Computed values

Crystal; Space group; Case; Theory; Result; experiment
ScY₅N₆; No. 12; -; HSE06; "lattice thermal conductivity along a at 300 K by the Boltzmann equation in HSE06 8.32 W/(m K); lattice thermal conductivity along b at 300 K by the Boltzmann equation in HSE06 8.12 W/(m K); lattice thermal conductivity along c at 300 K by the Boltzmann equation in HSE06 8.10 W/(m K); free path beyond which half of the heat is carried at 300 K by the Boltzmann equation in HSE06 38.5 nm; mean lattice thermal conductivity with one isotope of each element at 300 K by the Boltzmann equation in HSE06 8.16 W/(m K); share of the heat-carrying phonons' scattering that is by four-phonon collisions at 300 K by the Boltzmann equation in HSE06 15.2 %"; -
MgInSbSe; Pmn21; (120) surface; r2SCAN+rVV10; surface energy 0.65 J/m2; -
Sn₅MgY₂CaSr₃O₁₈; No. 11; (101̄) face; r2SCAN; surface energy 0.98 J/m2; -
Ca₂NaC₆S₂; No. 160; -; r2SCAN; formation energy -0.82 eV/atom; -
BaCeAs2; Fd-3m; -; r2SCAN; volume 31.1 Å³/atom; -
thallium tantalum selenide; No. 217; -; r2SCAN+rVV10; volume 30.5 Å³/atom; -
GaY₂SbO₇; No. 74; -; r2SCAN; formation energy -2.82 eV/atom; -
OsW₂N; No. 194; -; r2SCAN; volume 12.6 Å³/atom; -
rock-salt barium selenide; No. 225; start: r²SCAN; GW (G0W0 from r2SCAN); calculated band gap 3.58 eV; band gap = 3.42 eV (NaCl structure, 2 K, indirect, X-Gamma)
GeNbOI₂Cl₂F; No. 1; -; r2SCAN+D4; volume 27.1 Å³/atom; -
Be₁₂SiB₆; No. 156; -; PBEsol; formation energy -0.01 eV/atom; -
Y₂CF₂; No. 186; -; r2SCAN; bulk modulus 91 GPa; -
ordered Ga₀.₅Al₁.₅Se₃; No. 143; -; r2SCAN; magnetic moment 0.00 μB/atom; -
BiPtHf; No. 216; -; r2SCAN+rVV10; formation energy -0.50 eV/atom; -
Cd₂TeO₅; No. 15; -; r2SCAN; "density 6.97 g/cm³; energy above competing phases 13 meV/atom; cohesive energy 3.58 eV/atom"; -
SnZrSi₂Se₆; No. 163; -; r2SCAN+rVV10; magnetic moment 0.00 μB/atom; -
CrBe₁₉O₂₀; No. 131; -; r2SCAN+U; calculated band gap 2.46 eV; -
TiP-type hafnium phosphide; -; -; r2SCAN; "density 9.69 g/cm³; energy above competing phases -151 meV/atom; cohesive energy 6.31 eV/atom; states at Fermi level 0.27 per eV per atom"; density = 9.78 g/cm³ (hexagonal, theoretical (X-ray) density)
Ag₃Ba₆KTe₁₄; No. 193; -; HSE06; calculated band gap 1.47 eV; -
Mg20CoO21; P-3m1; -; r2SCAN+U; "shear modulus 132 GPa; Young's modulus 313 GPa"; -
TiHf₂O₆; No. 60; -; G0W0 with spin-orbit coupling; calculated band gap 5.42 eV; -
YLaB₂O₆; No. 2; temperature: 300; Boltzmann equation in PET-MAD, on a structure that the potential relaxed and DFT didn't; "share of the lattice thermal conductivity that is tunnelling between modes at 300 K by the Boltzmann equation in a learned potential 61.32 %; share of the heat-carrying phonons' scattering that is by four-phonon collisions at 300 K by the Boltzmann equation in a learned potential 11.9 %; free path beyond which half of the heat is carried at 300 K by the Boltzmann equation in a learned potential 1.4 nm; lattice thermal conductivity along a at 300 K by the Boltzmann equation in a learned potential 1.09 W/(m K); lattice thermal conductivity along b at 300 K by the Boltzmann equation in a learned potential 0.91 W/(m K); lattice thermal conductivity along c at 300 K by the Boltzmann equation in a learned potential 1.17 W/(m K)"; -
CuTiGe; No. 62; start: r²SCAN; G0W0 from r2SCAN; "lifetime of electrons at 2 eV by G0W0 3.2 fs; inelastic mean free path of electrons at 2 eV by G0W0 0.5 nm; lifetime of holes at 2 eV by G0W0 5.9 fs; inelastic mean free path of holes at 2 eV by G0W0 1.9 nm; inelastic mean free path of electrons at 5 eV by G0W0 0.6 nm"; -
AgGa5S8; P-42m; -; r2SCAN; bulk modulus 45 GPa; -